La3WO6Cl3(10-10) surface (P63/m, #176) was studied in r²SCAN, where its surface energy equals 0.51 J/m2.
Ca7Mg2Sb2Te6(01-15) surface (R-3m, #166) was studied in r2SCAN+rVV10, where its surface energy equals 0.60 J/m2.
OsSi2P4(102) surface (P21, #4) was studied in r²SCAN, where its surface energy equals 1.20 J/m2.
Within r²SCAN, Ti2Ga2O(01-15) surface (R-3m, #166) is found to have a surface energy of 0.91 J/m2.
Within r²SCAN, TiVB3(010) surface (Cmcm, #63) is found to have a surface energy of 3.98 J/m2.
TlCaPb2SnV3O12(011) surface (P-1, #2) was studied in r²SCAN, where its surface energy equals 0.34 J/m2.
Ba2La3Pd9P7(21-31) surface (P-6, #174) was studied in r2SCAN+rVV10, where its surface energy equals 1.06 J/m2.
The (101) surface of CuRh2O4 (I41/amd) was studied in r²SCAN, where its surface energy equals 1.46 J/m2.
Within PBEsol, a (11-20) slab of TlLaO(CO3) (P-6m2, #187) is found to have a surface energy of 0.43 J/m2.
Within r2SCAN+rVV10, wurtzite GaSb(10-10) surface (P63mc, #186) is found to have a surface energy of 0.59 J/m2.
Ag7Hg(AsO4)(SO4)Te2(100) surface (P21, #4) was studied in r²SCAN, where its surface energy equals 0.36 J/m2.
Within r²SCAN, post-titanite CaGe2O5(111) surface is found to have a surface energy of 1.27 J/m2.